* Ag2HgGeSe2Te2 (space group C2, no. 5), Cu dopant on a Hg site, 1 in 4: SevenNet-0 (machine-learned potential) substitution energy E_sub 0.25 eV
* Rh2Pt (space group P-3m1): r²SCAN+SOC electronic DOS in a window of about ±0.2 eV centered on the Fermi energy 1.472 states/eV per atom, mean magnitude of the group velocity on the Fermi surface 4.098 10⁵ m/s
* Ba3W2O9 (barium tungsten oxide) (space group R-3c, no. 167), Ga dopant on a W site, 1 in 4: RS-DDH calculated HOMO-LUMO energy gap ΔE_HL 3.235 eV, total spin moment per cell 3 μ_B, maximum atom-resolved spin moment 0.671 μ_B
* MgCd2S2Te (space group P3m1): HSE06 hybrid DFT atomic volume 27.7 Å³/atom